Simulation summary

the second intermediate formed during Si–N scission of SiF3-N(SiH3)2 (Si3N4 cluster model) by aqueous H3PO4 (2 further explicit waters, etchant at 1 mol/L, associative path; at this point: adduct) was studied in B3LYP-D4/C-PCM, where its Si–N(leaving group) distance equals 1.735 Å, its Si-O bond length (entering group) equals 1.695 Å and its ∠(new bond, bond to LG) equals 123 deg.

Within optB88-vdW on rev-vdW-DF2 geometries, an ordered monolayer of the carboxylic acid C13H23F3O2 (R-COOH → RCOO* + ½ H2, R = 12,12,12-trifluorododecyl) on (111) face of bare rhodium (remark: not checked against measurements; a small difference, which magnifies errors) is found to have a differential reaction energy per molecule from 3.22 to 4.02 molecules/nm² (negative = favorable) of -2.9 eV and a differential reaction energy per molecule from 4.02 to 4.60 molecules/nm² (negative = favorable) of -1.7 eV.

Rh on Ru's site in Ru2Al3 (space group I4/mmm) (rich limits set by the pure elements or spontaneous vacancies, ignoring other compounds) was studied in r2SCAN (remark: not checked against measurements), where its solution energy of Rh under Ru-rich conditions, relative to bulk Rh equals -0.80 eV and its solution energy of Rh under Al-rich conditions, relative to bulk Rh equals -2.72 eV.

The reaction YCl3(CH3CN)* + CH3CN(g) → YCl3(CH3CN)2* at a top Y atom (originally bonded to 5 O) on clean Y2O3(111) surface of the bixbyite phase (1.94 nm² supercell) was studied in r²SCAN+rVV10 (remark: not checked against measurements; a state may be metastable), where its reaction energy of the ligand's uptake equals -0.41 eV.

Within HSE06 ΔSCF on r²SCAN geometries, the Be–Te complex (Be_{Al}–Te_{As}) in B3 aluminum arsenide (charge 0, atom: Be with 3 As at 2.27 Å and 1 Te at 2.54 Å, part of the defect) (remark: such values missed their lab check, which had only other elements; one k-point can split like atoms by about 0.3 eV) is found to have a Be 1s binding energy minus that of beryllium substituting for aluminum in charge state -1 of 0.58 eV.

Within harmonic transition-state theory on rev-vdW-DF2, the reaction Ni(CH2CHCH2)(Cp)* → Ni(CH2CHCH2)* + (Cp)* on Ni/Si-terminated NiSi(111) precovered with 7.8 Ni per nm² (supercell area of 1.16 nm²) (remark: this method missed its lab check on clean surfaces' barriers; an adsorbed state may be short-lived; only an estimate, as no saddle converged; may be too fast, as any rise to the separated fragments isn't counted) is found to have a decadic logarithm of the forward rate coefficient in s⁻¹ at 200 °C of 12.2, a decadic logarithm of the forward rate coefficient in s⁻¹ at 300 °C of 12.4 and a decadic logarithm of the forward rate coefficient in s⁻¹ at 400 °C of 12.5.

polar orthorhombic Hf0.5Zr0.5O2 (space group Pca2₁) ((101) thin film, in-plane biaxial strain +1%, one Hf16Zr16O64 quasirandom supercell, homogeneous ferroelectric switching with the path passing through the tetragonal polymorph) was studied in r²SCAN+rVV10 (remark: not checked against measurements), where its ΔE_sw (switching barrier) equals 56.0 meV per formula unit, its P_sp (half the switching charge along c) equals 51.3 μC/cm² and its spontaneous polarization along the film normal equals 36.6 μC/cm².

Within optB88-vdW on rev-vdW-DF2 geometries, an ordered monolayer of the carboxylic acid C11H5F17O2 (R-COOH → RCOO* + ½ H2, R = 1H,1H,2H,2H-perfluorodecyl) on bare NiAl(110) (2.47 molecules per nm², 2 per cell) (remark: not checked against measurements; noisy by about 0.05 eV) is found to have a substrate work function before coating of 4.87 eV.

Within ωB97M-V//r²SCAN+rVV10 with a CCSD(T) cluster correction, the ligand transfer F* + SiHCl(CH3)2 → Cl* + SiHF(CH3)2, which hands Cl to a top Si atom (originally bonded to 3 N and 1 F) on (0001)-oriented β-Si3N4 with a mixed surface termination of F (6.0 per nm²) and NH (6.0 per nm²) (1.50 nm² supercell) (remark: r2SCAN+rVV10 missed its lab check on barriers) is found to have a ΔE‡ relative to the adsorbed state of 2.39 eV, an apparent activation barrier relative to the separated reactants of 1.82 eV, an activation energy of the reverse reaction, measured from the adsorbed products of 2.08 eV and an E_a,overall (largest rise from any state to a later one, incl. desorption) of 2.39 eV.

Within DD-PBE0 on HSE06 geometries, Ba on Hf's site next to S on O's site in monoclinic HfO2 (space group P21/c) (charge -1, spin 1/2, on the O site with 3 Hf at a mean 2.08 Å, about C1 symmetry, nucleus: O with 3 Hf at 2.06 to 2.25 Å and 1 S at 2.31 Å, 2.31 Å from the atom with the most spin) (remark: this charge is never the stable one) is found to have an isotropic ¹⁷O hyperfine constant A_iso of -58.9 MHz, an anisotropic ¹⁷O hyperfine coupling constant b (A∥ = a + 2b) of -48.3 MHz, a ¹⁷O quadrupole coupling constant of -3.13 MHz and an atomic spin population (Voronoi partitioning) of 0.286 electrons.

Ca on Al's site next to Si on Al's site in alpha-Al2O3 (space group R-3c) (charge -1, spin 1/2, about C1 symmetry, nucleus: Si with 3 O at 1.67 to 1.75 Å, part of the defect and with the most spin) was studied in PBEsol on HSE06 geometries (remark: this charge is never the stable one), where its atomic spin population (Voronoi partitioning) equals 0.459 electrons.

Within r²SCAN ΔSCF on r²SCAN+rVV10 geometries, a surface N atom (bonded to 4 Ta, and to Si of the adsorbate; 0.4 Å above the adsorbate-free surface's top heavy atom) beside reacted SiMe3(OMe) (split into C3H9Si (on N) and CH3O (on Ta)) on bare cubic TaN(100), distorted (coverage 0.65 per nm²) (remark: its lab check passed, but had no case like this; the thin slab distorts; the surface is metastable, as it has a lower form; the slab is probably too thin, so it may be 0.4 eV off; other products may be lower) is found to have a N 1s BE (vs. E_F, one-point calibration to experiment) of 398.01 eV, a N 1s core-level shift with respect to the substrate line of -0.42 eV, an initial-state contribution to the N 1s core-level shift relative to the substrate peak of -0.75 eV and a N 1s final-state shift vs. the substrate line of 0.33 eV.

the aqueous-phase breaking of the Si-H bond of SiH2(OH)-H by the F⁻ ion (3 additional explicit H₂O, etchant at 1 mol L⁻¹, associative reaction path) was studied in LC-ωPBE-D3(BJ)/SMD//B3LYP-D4 (remark: this method missed its lab check), where its ΔG of the reactant complex vs. separated reactants (25 °C) equals 22.2 kJ/mol, its Gibbs free energy of the first transition state (Si-F bond formation) relative to the separated reactants at 25 °C equals 49.8 kJ/mol, its Gibbs free energy of the first intermediate (adduct) relative to the separated reactants at 25 °C equals 36.1 kJ/mol, its free energy of intermediate 2, with the bond cleaved and a new group on the centre, relative to the isolated reactants at 25 °C equals 90.3 kJ/mol, its TS3 free energy referenced to the free reactants (H transfer, 25 °C) equals 98.1 kJ/mol and its ΔG of the product complex vs. separated reactants (25 °C) equals -36.6 kJ/mol.

the reaction HfCp(NH)Cl2* → HfCp(NH)Cl* + Cl* on Hf/N-terminated HfN(100) was studied in harmonic transition-state theory on RPBE//rev-vdW-DF2, where its decadic logarithm of the forward rate coefficient in s⁻¹ at 200 °C equals 11.6, its decadic logarithm of the forward rate coefficient in s⁻¹ at 300 °C equals 11.8, its decadic logarithm of the forward rate coefficient in s⁻¹ at 400 °C equals 11.9 and its log10 k_b (s⁻¹ per site, unit coverages) at 300 °C equals 6.8.

Within DD-PBE0 on HSE06 geometries, the Al–N complex (Al_{Ti}–N_{O}) in anatase titanium dioxide (space group #141) (charge +1, spin 1/2, about Cs symmetry, nucleus: Al with 4 O at 1.77 to 1.89 Å and 1 N at 1.88 Å, part of the defect, 1.88 Å from the atom with the most spin) is found to have a ²⁷Al C_Q of -7.98 MHz and an atomic spin population (Voronoi partitioning) of -0.001 electrons.

The etch step (*O)2SiCl2 + HCl(g) + H2O(g) → (*O)SiCl3 + *OH + H2O(g) (HCl breaking the Si-O back bond, with H2O as the proton's relay) on α-quartz SiO2(0001) with 9.7 geminal silanols per nm² (1.44 nm² cell) was studied in r²SCAN+rVV10 (remark: not checked against measurements; a proton is already shared or passed in the adsorbed state), where its combined adsorption energy E_ads of both molecules in the pre-reaction complex (negative if favourable) equals -1.05 eV.

Within ωB97M-V/SMD//B3LYP-D4, the second transition state in the aqueous cleavage of the Si-O bond of Si(OH)2F-OSiH3 (a cluster model of SiO2) by HF (4 further explicit waters, etchant at 1 mol/L, associative path; at this point: H transfer) is found to have a Wiberg bond index of the Si–O bond to the leaving group of 0.44, a net atomic charge of the silicon centre from intrinsic atomic orbitals of 1.96 e and a leaving O atom charge (IAO) of -0.92 e.

V_O defect in amorphous In-W-Zn oxide, In/W/Zn = 3/1/2 was studied in DD-PBE0 (remark: a learned potential made the glass; not checked against measurements; single trapped electrons weren't searched, and may be lower in hybrids; at some sites another trap is over 1 eV lower), where its standard deviation across sites of the ε(+2/0) level, with the +2 and 0 states at the same site equals 0.34 eV.

Within HSE06, a vacancy of Ga in zinc-blende GaSb (space group F-43m) (net spin 1 μB at charge -2 and 0 μB at charge -3) is found to have a charge-state transition level (3−/2−) referenced to the VBM of 0.45 eV and a charge-state transition level (3−/2−) under the CBM of 0.32 eV.

Within r²SCAN+rVV10, the band of the Al-Cl stretch of Cl bonded to Al (one mode per cell) at the reacting site after the step MoCl5 → MoCl4* + Cl* on clean (111) surface of aluminum (1.1 nm² surface cell) (remark: such values missed their lab check in r2SCAN+rVV10; the product may have lower forms) is found to have a harmonic normal-mode frequency of 436 cm-1.

A surface O atom (bonded to H and 2 Zr, and to Hf of the adsorbate; 0.2 Å above the adsorbate-free surface's top heavy atom) beside the adsorbed product of the step O-Hf(NEtMe)3* + H2O → O-Hf(NEtMe)2(OH)* + HNEtMe (earlier: Hf(NEtMe)4 binds at O-H and loses NEtMe as HNEtMe) on hydroxylated monoclinic ZrO2(001) surface (7.5 bridging OH/nm²) (at a coverage of 0.93/nm²) was studied in r²SCAN ΔSCF on r²SCAN+rVV10 geometries (remark: its lab check passed, but had no case like this; the product may have lower forms), where its O 1s BE (vs. E_vac of the adsorbate-free surface, one-point calibration to experiment) equals 537.11 eV, its O 1s core-level shift with respect to the substrate line equals 2.09 eV, its initial-state contribution to the O 1s core-level shift relative to the substrate peak equals 1.02 eV and its O 1s final-state shift vs. the substrate line equals 1.07 eV.

An In atom (bonded to 6 O; to 7 O without the defect; 2.45 Å from the defect) at interstitial H (charge +1; as a hydroxyl; nearest metals Zn at 2.3 Å, Zn at 2.4 Å, In at 2.5 Å, Zn at 2.5 Å and Zn at 2.6 Å) in amorphous InZnO_x (In/Zn = 1/2) was studied in HSE06 on r²SCAN geometries (remark: such values missed their lab check, which had only other elements; a learned potential made the glass), where its QCC C_Q for In-115 equals -148 MHz.

An O atom (bonded to 3 Ga; 3.05 Å from the defect) at interstitial H (charge -1; as a hydroxyl; nearest metals Ga at 2.3 Å, Ga at 2.6 Å, In at 2.7 Å, Ga at 2.8 Å and Ga at 3.1 Å) in amorphous InGaO_x (In/Ga = 1/5) was studied in HSE06 on r²SCAN geometries (remark: such values missed their lab check; a learned potential made the glass; metals trap two of the electrons, and in HSE06 such forms are almost never as stable as charge +1), where its ¹⁷O quadrupole coupling constant (C_Q) equals 5.09 MHz.

Within r2SCAN, an O-vacancy–2F complex near the Al2O3/In0.5Ga0.5As(001) interface, In0.5Ga0.5As cation-terminated (In0.5Ga0.5As side, 0.1 Å from interface 1, i.e. the upper (001) face of In0.5Ga0.5As with cation termination meeting Al2O3) (remark: one site in one model; shallow levels aren't counted; a nearby site is lower; a lower state of another sort isn't counted) is found to have a lowest-energy charge state over the entire In0.5Ga0.5As bandgap of 0.00 e.